Calculated properties

HSE06 ΔSCF on r2SCAN+rVV10 geometries gives a surface C atom (bonded to 3 H, and to O of the adsorbate; 0.7 Å above the adsorbate-free surface's top heavy atom) beside reacted H2O (split into CH4O (with CH3 from the slab, with no bond to the surface) and H (on O)) on α-cristobalite SiO2(101) slab carrying 4.9 OCH3 per nm² of surface (coverage 0.61 per nm²) (remark: its lab check passed, but had no case like this; other products may be lower) a binding energy E_b of the carbon 1s level with respect to the vacuum level of the surface without adsorbates (calibrated to one measured line) of 291.27 eV.
PBEsol ΔSCF on r2SCAN+rVV10 geometries gives a C atom (in C4FeO4; bonded to O and Fe; one of 4 alike) of the adsorbed product of the step Fe(CO)5 → Fe(CO)4* + CO on OH-terminated m-HfO2(-111) (terminal OH: 2.3 nm⁻², bridging OH: 2.3 nm⁻²) (coverage 0.76 per nm²) (remark: its lab check passed, but had no case like this; the product may have lower forms; less sure, as electrons probably drifted into a level that the hole pulls down) a binding energy E_b of the carbon 1s level with respect to the vacuum level of the surface without adsorbates (calibrated to one measured line) of 292.11 eV.